DFT results

Compound	Symmetry	System	Theory	Displacement d_max of the most displaced host atom [Å]
ordered Hf0.5Zr0.5N	P-3m1, no. 164	neutral N self-interstitial (N_i), calculated in a cell of 32 atoms	DFT-PBEsol	0.656
LaNb2O8Y	C2, no. 5	neutral O vacancy (VO) (site 1 of 4), calculated in a cell of 24 atoms	DFT-PBE	0.148
rock-salt AsY	Fm-3m, no. 225	neutral interstitial Li atom (Li_i), calculated in a cell of 32 atoms	DFT-PBEsol	0.197
hcp Al	P63/mmc	neutral Al interstitial, 72-atom cell	DFT-PBEsol	1.393
MoTaW	I4mm, no. 107	neutral interstitial H atom (H_i), calculated in a cell of 27 atoms	DFT-r2SCAN	0.052
Mg5O7Zn2	C2/m, no. 12	neutral interstitial H atom (H_i), calculated in a cell of 42 atoms	DFT-PBE	0.347
Al3AsP2	Imm2, no. 44	neutral P self-interstitial (P_i), calculated in a cell of 30 atoms	DFT-r2SCAN	1.008
ordered Cd0.5Zn0.5Se	R3m, no. 160	neutral Cd self-interstitial (Cd_i), calculated in a cell of 28 atoms	DFT-r2SCAN	2.921
cubic perovskite F3MnRb	-	neutral interstitial H atom (H_i), calculated in a cell of 30 atoms	DFT-PBE	0.666
ordered MoS1.5Te0.5	P3m1, no. 156	neutral interstitial Li atom (Li_i), calculated in a cell of 36 atoms	rev-vdW-DF2	1.459
ordered Ge0.125Si0.875	R3m, no. 160	neutral interstitial H atom (H_i), calculated in a cell of 32 atoms	DFT (LDA)	0.268
alpha-SSn	Pnma, no. 62	neutral interstitial H atom (H_i), calculated in a cell of 32 atoms	rVV10	0.412